DFT results

HSE06+D3(BJ) predicts that a two-dimensional (2D) nanosheet of FeTaTe₃ [P2₁/m, No. 11] (1 layer thick) has a density of states within about 0.2 eV of the Fermi level of 0.220 states/eV per atom and a largest spin moment on one atom of 2.904 μB.